{"compound": "KLi2(OH)3", "space_group": "P21/m", "method": "r²SCAN+rVV10", "mean Bader charge on potassium atoms [e]": 0.85, "mean Bader charge on lithium atoms [e]": 0.89, "mean Bader charge on oxygen atoms [e]": -1.43, "mean Bader charge on hydrogen atoms [e]": 0.56}
{"compound": "scandium hafnium niobium nitride (Sc4Hf3NbN8)", "space_group": "R-3m, no. 166", "method": "r2SCAN", "mean Bader charge on scandium atoms [e]": 1.79, "mean Bader charge on hafnium atoms [e]": 2.17, "mean Bader charge on niobium atoms [e]": 1.81, "mean Bader charge on nitrogen atoms [e]": -1.93}
{"compound": "Ag2ICl6", "space_group": "C2/c, no. 15", "method": "r²SCAN+rVV10", "mean Bader charge on silver atoms [e]": 0.75, "mean Bader charge on iodine atoms [e]": 1.16, "mean Bader charge on chlorine atoms [e]": -0.44}
{"compound": "lanthanum gold gallium nitride (La4AuGaN)", "space_group": "Cmcm, no. 63", "method": "r2SCAN", "mean Bader charge on lanthanum atoms [e]": 1.40, "mean Bader charge on gold atoms [e]": -1.99, "mean Bader charge on gallium atoms [e]": -1.77, "mean Bader charge on nitrogen atoms [e]": -1.81}